Simulation summary

* adsorbed CCHCO on Ni(111): rev-vdW-DF2 shortest adsorbate-to-substrate C–Ni bond distance 1.82 Å, shortest adsorbate-to-substrate O–Ni bond distance 2.02 Å, maximum C-C bond length within the adsorbate 1.45 Å, C–H bond length in the adsorbate 1.10 Å, C–O bond length in the adsorbate 1.27 Å
* acetone adsorbed on bare NiAl(110), coverage 1.08 per nm², intact: vdW-DF2 shortest C(adsorbate)-Ni(surface) bond length 2.02 Å
* CF on clean NiSi(010) (Pnma setting, b the shortest axis), molecular adsorbate, areal density 0.89 nm⁻²: r2SCAN+rVV10 (remark: the thin slab distorts; the surface is metastable, as it has a lower form; a bond of the surface opens) shortest C(adsorbate)-Ni(surface) bond length 2.08 Å, shortest C(adsorbate)-Si(surface) bond length 1.87 Å, largest change in d(C–F) from the free to the adsorbed molecule 0.095 Å
* CH3C(CH2)NC(CH3)NC(CH2)CH2 adsorbed on Ni-terminated δ-Ni2Si(100) (axes b < a < c): rev-vdW-DF2 shortest adsorbate-to-substrate C–Ni bond distance 2.02 Å, shortest adsorbate-to-substrate N–Si bond distance 1.84 Å, shortest adsorbate-to-substrate N–Ni bond distance 1.93 Å, maximum C-C bond length within the adsorbate 1.51 Å, longest C–N bond in the adsorbed species 1.45 Å